First-principles data

LDA gives a neutral Cu-on-W antisite (next to 4 Ag and 8 Al) in W2Ag2CuAl3 (P4mm) (32-atom cell) a density of states N(E) averaged over approximately EF ± 0.4 eV of 0.577 states/eV per atom.
PBEsol gives orthorhombic As3BiLa4O4Ti2Zn2 (Fmm2) a density of states N(E) averaged over approximately EF ± 0.4 eV of 0.532 states/eV per atom and an alloy formation enthalpy from the P-4m2 parent compounds La2TiZnAs2O2 and La2TiZnBi2O2 of 8.754 meV atom⁻¹.
PBEsol predicts that S replacing P (SP) in trigonal CNP2Ti4 (P-3m1) (1 of 8 replaced) has a density of states N(E) averaged over approximately EF ± 0.4 eV of 0.400 states/eV per atom.
LDA gives Ag replacing Bi (AgBi) in tetragonal Bi4Sc5Sn (I4/m) (1 of 12 replaced) a density of states N(E) averaged over approximately EF ± 0.4 eV of 0.386 states/eV per atom.